Calculated properties

Compound	Case	Theory	Remark	Result
gaseous bis(bis(trimethylsilyl)amido)tin (Sn(hmds)2)	C atom (bonded to 3 H and Si; one of 12 alike), isolated molecule	PBEsol ΔSCF on r2SCAN+rVV10 geometries	-	C 1s binding energy (referenced to the vacuum level, calibrated to one measured line) 289.40 eV; C 1s core-level shift with respect to C bound to 4 H atoms in gaseous CH4 -1.44 eV
surface-hydroxylated (0001) α-Al2O3 (areal density of bridging OH = 15.3 nm⁻²)	C atom (in C10H14IrO4; bonded to O and 2 C; C-O 1.25 Å, C-C 1.42 to 1.51 Å; one of 2 alike) of the adsorbed product of the step O-H* + Ir(acac)3 → O-Ir(acac)2* + Hacac, coverage 0.73 per nm²	PBEsol ΔSCF on r2SCAN+rVV10 geometries	its lab check passed, but had no case like this; the product may have lower forms	C 1s core ionization energy (relative to the vacuum level of the surface with no adsorbate, calibrated using one experimental peak) 290.37 eV
0.5 ML O(3-fold hollow)/Mo(110)-(2×1)	C atom (bonded to 3 H and Hf) of intact adsorbed HfCp2Me2, coverage 0.89 per nm²	RPBE ΔSCF on r2SCAN+rVV10 geometries	its lab check passed, but had no case like this; at best metastable, as a reacted form is lower; the hole is probably overscreened in this small cell	C 1s core-level binding energy relative to EF (calibrated against one experimental peak) 283.71 eV
hydroxylated (001) surface of anatase TiO2 with 4.7 terminal OH groups per nm²	C atom (in C2F3O2; bonded to 2 O and C) of the adsorbed product of the step OH* + CF3COOH → O2CCF3* + H2O, coverage 0.78 per nm²	r2SCAN ΔSCF on r2SCAN+rVV10 geometries	its lab check passed, but had no case like this; the real surface's full reconstruction is left out; the product may have lower forms; less sure, as electrons probably drifted into a level that the hole pulls down	C 1s core ionization energy (relative to the vacuum level of the surface with no adsorbate, calibrated using one experimental peak) 294.55 eV